Computed values

crystal; symmetry; system; theory; remark; result
Sn2Zr4CN; P-3m1; (11-20) surface plane, 5.0 Å film; DFT (LDA); doubtful: it includes the strain energy of another functional's geometry; surface energy σ 1.98 J m-2
Pt3SSe2Te3; Cm; neutral V_Se (site 2 of 2), 27-atom cell, from the pure elements; r²SCAN+rVV10; -; defect formation energy 1.84 eV
SnMnCa2Se4; P2/m; neutral V_Se (next to 3 Ca, 2 Mn and 1 Sn), 32-atom cell; r²SCANh; -; "calculated widest DOS gap near the Fermi level E_F 0.915 eV; calculated HOMO-LUMO energy gap ΔE_HL 0.915 eV; net spin magnetic moment per cell 20 μ_B; maximum atom-resolved spin moment 4.674 μ_B"
Ti2HfSe6; P-31c; -; HSE06+D3(BJ); doubtful: it includes the strain energy of another functional's geometry; heat of formation -1.34 eV per atom
ZnAgSrSi2; I-4m2; (100) surface plane, 4.3 Å film; DFT-r2SCAN; -; surface energy σ 0.98 J m-2
Sc7Ge2Te2; Imm2; -; DFT-PBEsol; -; heat of formation -0.87 eV per atom
InGa6AlP8; P1; neutral Ga vacancy (site 2 of 6), 32-atom cell; DFT-r2SCAN; -; "mean radial displacement of the defect's first coordination shell (positive outward) 0.026 angstrom; displacement d_max of the most displaced host atom 0.599 angstrom"
Mg3Se2S; Pm; -; DFT-HSE06; -; atomic volume 25.0 Å^3/atom
HfVGa; P4/nmm; (100) surface, 5.5 Å film; DFT-r2SCAN; -; density of states within about 0.2 eV of the Fermi energy 1.127 states/eV per atom
PuNa5O6; C2/m; -; LDA+U; -; maximum atom-resolved spin moment 1.330 μ_B
Co3FeSc2; -; thin film exposing the (10-10) face, about 8 Å thick (on the ordered crystal's own axes), with Zr for the outermost Sc; DFT-PBEsol; -; calculated VBM–CBM gap 0.00 eV
TiBi4; P4/mcc; -; vdW-DF; doubtful; density of states within about 0.2 eV of the Fermi energy 0.699 states/eV per atom
InPd6Mn; P4/mmm; Pb_In, 1 in 4; rMS-RPBEl; -; "density of states within about 0.4 eV of the Fermi energy 0.771 states/eV per atom; degree of spin polarisation around E_F 0.38 %; net spin magnetic moment per cell 18.42 μ_B; maximum atom-resolved spin moment 4.055 μ_B"
NaYPO4F; C2/m; Hf substituting for Y, 1 in 4; DD-RSH-CAM; doubtful: differences from other cells or methods may come from unequal k-meshes, smearings or other settings; maximum atom-resolved spin moment 0.523 μ_B
ordered Mg2PtIn0.5Al0.5; P-6m2; (11-20) surface plane, 11.2 Å film; DFT-PBEsol; -; density of states within about 0.2 eV of the Fermi energy 0.520 states/eV per atom
Sn2TiZr2Se10; C2/m; neutral Ti_Zr, 30-atom cell, from the pure elements; SCAN+rVV10; doubtful: it includes the strain energy of another functional's geometry; defect formation energy 0.80 eV